crystal; symmetry; case; method; result; observed
YScSi2O7; C2; C2 order with 100% unlike pairs; r²SCAN; "lattice constant a 6.716 Å; lattice constant b 8.678 Å; lattice constant c 4.684 Å; density 3.752 g/cm³; mean distance to the nearest neighbour 1.724 Å"; -
barium strontium hafnium oxide BaSrHf₂O₆; No. 123; -1.6% isotropic strain within the (110) plane; PBEsol; "lattice constant a 5.810 Å; lattice constant c 4.058 Å; density 8.220 g/cm³; mean distance to the nearest neighbour 2.187 Å; shortest distance from O to its first shell of neighbours 2.029 Å; longest distance from O to its first shell of neighbours 2.090 Å"; -
KNbO3; Amm2; -1% uniaxial strain along [100]; PBE; "lattice constant a 3.944 Å; lattice constant b 5.814 Å; lattice constant c 5.853 Å; density 4.453 g/cm³; mean distance to the nearest neighbour 2.068 Å; shortest distance from O to its first shell of neighbours 1.867 Å"; "KNbO3 (perovskite, Amm2): a = 4.007 Å (on the paper's own axes); unstrained KNbO3 (distorted perovskite, Amm2): density 4.62 g/cm³"
NiCuAl₂ intermetallic; No. 123; -1.5% isotropic strain within the (110) plane; PBE; "lattice constant a 2.907 Å; lattice constant c 5.886 Å; density 5.886 g/cm³; mean distance to the nearest neighbour 2.487 Å; shortest distance from Cu to its first shell of neighbours 2.546 Å; longest distance from Cu to its first shell of neighbours 2.943 Å"; -